Simulation summary

At the DFT-PBE level, a neutral copper vacancy (8-fold site) in Cu3Se2 (Cm) (30-atom cell) (remark: doubtful) shows a D(E) averaged from about 0.4 eV below to about 0.4 eV above EF of 0.614 states/eV per atom. At the HSE06@PBE level, a two-dimensional structure of GeS4Sn (I4_1/a) (3 layers) shows an electron affinity (EA) of 4.36 eV. At the DFT-PBE level, BrCa4ClF6 (Pm) (remark: doubtful) shows a direction-averaged hole mass mh (harmonic mean) of 1.481 m_e. According to rVV10, CdPbSSe (P3m1) has a direction-averaged hole mass mh (harmonic mean) of 0.495 m_e. At the DFT-PBEsol level, a neutral oxygen vacancy (4-fold site) in O4SiSn (Cmmm) (24-atom cell, from the pure elements) shows a ΔEf of 3.59 eV. According to vdW-DF-cx, Ge2SSe (P2_1/m) has a volume per atom of 22.4 Å3/atom. According to DFT-PBE, a HfO8Ti2Zr(010) slab (Imm2) (10.1 Å film) has a surface energy of 0.76 J m-2. At the DFT-PBE level, a HfNiSi2(100) slab (Pmn2_1) (3.8 Å film) shows a D(E) averaged from about 0.2 eV below to about 0.2 eV above EF of 0.399 states/eV per atom. At the PW91 level, a neutral nitrogen interstitial defect in Rh3W (P6_3/mmc) (under +1% of biaxial strain in the (0001) plane, 24-atom cell) shows a D(E) averaged from about 0.4 eV below to about 0.4 eV above EF of 0.772 states/eV per atom. At the WC level, the (100) surface of RbZrFeAs2 (I-4m2) (8.4 Å film) shows a calculated bandgap of 0.00 eV. At the DFT-r2SCAN level, CdGe2O7Sn (C2) shows a direction-averaged hole mass mh (harmonic mean) of 2.442 m_e. At the DFT-PBEsol level, a HfNTi(010) slab (Cmmm) (11.2 Å film) shows a surface energy of 2.84 J m-2. According to DFT-r2SCAN, TiIrBr6 (C2/c) has a net magnetization of 0.12 μB per atom. According to PET-MAD-S 1.6 (machine-learned potential), a chlorine substitutional on phosphorus in molybdenum phosphide (MoP) (P3m1) (1 in 18) has a ΔE_sub of 2.51 eV. At the DFT-r2SCAN level, an Al3AsNP(11-20) slab (P3m1) (5.5 Å film) shows an electron affinity (EA) of 4.46 eV. At the SevenNet-l3i5 (machine-learned potential) level, a neutral zirconium vacancy in AlCWZr (P-6m2) (32-atom cell, from the pure elements) shows a ΔEf of 3.17 eV. According to HSE06@PBE, an AlInO3(10-10) slab (P6_3/mmc) (8.5 Å film) has a calculated bandgap of 3.03 eV. According to DFT-PBE, a PdSSe(010) slab (P2_12_12_1) (11.5 Å film) (remark: doubtful: it includes the strain energy of another functional's geometry) has a surface energy of 0.50 J m-2. According to PW91, a two-dimensional structure of BiGa2SbTe6 has a calculated bandgap of 0.63 eV. At the DFT-r2SCAN level, the (001) surface of Zn2C (P42/mnm) (4.9 Å film) shows an avg. NN distance rNN of 1.926 angstrom, a film thickness (nucleus to nucleus) of 3.164 angstrom and a shortest nearest-neighbor distance of 1.893 angstrom. According to DFT-PBE, the (110) surface of VMoNi4 (C2/m) (9.8 Å film) has a surface energy of 2.79 J m-2. At the DFT (LDA) level, the (001) surface of rock-salt VC (Fm-3m) (8.2 Å film) shows a D(E) averaged from about 0.2 eV below to about 0.2 eV above EF of 0.603 states/eV per atom. At the DFT (LDA) level, the (10-10) surface of Pt2Al3 (P-3m1) (14.6 Å film) shows a calculated bandgap of 0.00 eV. According to DFT-PBE, a neutral C vacancy in W2C (Pbcn) (24-atom cell, W-rich) has a ΔEf of 0.32 eV.